Q: What does r2SCAN+rVV10 give for BiSb3Se6 (P2_1/m)?
A: The lattice thermal conductivity along a at 300 K by the Boltzmann equation in r2SCAN is 0.48 W/(m K), the lattice thermal conductivity along b at 300 K by the Boltzmann equation in r2SCAN is 0.99 W/(m K), the lattice thermal conductivity along c at 300 K by the Boltzmann equation in r2SCAN is 0.23 W/(m K), the free path beyond which half of the heat is carried at 300 K by the Boltzmann equation in r2SCAN is 3.6 nm, the mean lattice thermal conductivity with one isotope of each element at 300 K by the Boltzmann equation in r2SCAN is 0.58 W/(m K) and the share of the heat-carrying phonons' scattering that is by four-phonon collisions at 300 K by the Boltzmann equation in r2SCAN is 11.4 %.

Task: estimate the HSE06 result for BaCaTi2O6 (Amm2).
Answer: static permittivity 28

Q: What does r2SCAN give for a (11-20)-oriented surface of CdS (P6_3mc)?
A: The surface energy is 0.5 J/m².

Q: What does an optimally tuned hybrid with spin-orbit coupling give for RaSc(BO3)F2 (P-62c)?
A: The calculated band gap is 8.8 eV.

Q: What does Boltzmann equation in the hybrid HSE06 give for Cs2SiS3 (C2/m)?
A: The mean width of the phonons, as a share of their frequency, at 300 K by the Boltzmann equation in HSE06 is 8.33 %.

Q: What does strained cells' levels (r2SCAN, without spin-orbit coupling) give for MgCN2 (R-3m) (temperature: 900, bands: hse06, carriers: holes, doping: 19)?
A: The holes' deformation potential is 2.2 eV.

Q: What does r2SCAN+rVV10 give for Mg2In2Te5 (P-3m1)?
A: The energy of formation is -0.7 eV per atom.

Task: estimate the r2SCAN+D4 result for 1T-PtS2.
Answer: shear modulus 33 GPa and Young's modulus 80 GPa

Task: estimate the r2SCAN result for Li2PbSiS4 (I-42m).
Answer: net moment 0.0 μB per atom

Task: estimate the HSE06 result for CuCrTeO6 (P4_2nm) (remark: without scattering by spins).
Answer: lattice thermal conductivity along a at 300 K by the Boltzmann equation in HSE06 26.82 W/(m K), lattice thermal conductivity along b at 300 K by the Boltzmann equation in HSE06 26.82 W/(m K), lattice thermal conductivity along c at 300 K by the Boltzmann equation in HSE06 33.84 W/(m K), mean lattice thermal conductivity with one isotope of each element at 300 K by the Boltzmann equation in HSE06 30.12 W/(m K) and lattice thermal conductivity in its best direction at 300 K by the Boltzmann equation in HSE06 33.84 W/(m K)

Q: What does derived from AMSET without the carriers' screening of phonons (r2SCAN's bands fitted to HSE06's, with spin-orbit coupling), and from the phonons' Boltzmann equation (r2SCAN) give for Ga3O3(AsO4) (R3m)?
A: The peak figure of merit with electrons at 900 K for the lattice scaled from 300 K is 0.1192.

Task: estimate the r2SCAN result for HfTi2C3 (Immm).
Answer: shear modulus 187 GPa and Young's modulus 451 GPa